Calculated properties

* dreyerite (bismuth vanadate), Y substitutional on vanadium ($\mathrm{Y_{V}}$), on 1 of 6 sublattice sites: DFT-HSE06 (remark: doubtful: it includes the strain energy of another functional's geometry) substitutional energy 3.85 eV
* Ni3Al8 (space group C2/m), Au substituting for Ni (next to 12 Al), 1 in 9: r²SCAN+rVV10 substitutional energy 0.79 eV
* D0c Pt$_{3}$Al, Pb substitutional on Al ($\mathrm{Pb_{Al}}$), on 1 of 8 sublattice sites: LAK (remark: doubtful: it includes the strain energy of another functional's geometry) substitutional energy 3.20 eV
* Ge2BiSb3Te8 (space group Cm), Sn substituting for Sb (site 2 of 3), 1 in 9: DFT (LDA) (remark: doubtful: it includes the strain energy of another functional's geometry) substitutional energy -0.28 eV
* WPO5 (space group C2/c), Se substituting for O (site 3 of 3), 1 in 20: DFT-HSE06 substitutional energy 3.93 eV
* TaRuNi4 (space group F-43m), Rh substituting for Ru, 1 in 4: DFT-r2SCAN substitutional energy -0.61 eV
* Y3SbO7 (space group Cmcm), Sc substituting for Y (8-fold site), 1 in 12: DFT-PBEsol substitutional energy 1.08 eV
* high-temperature Ru$_{2}$Ge$_{3}$, W substitutional on Ru ($\mathrm{W_{Ru}}$) (site 1 of 3), on 1 of 16 sublattice sites: DFT-HSE06 (remark: doubtful: it includes the strain energy of another functional's geometry) substitutional energy 3.18 eV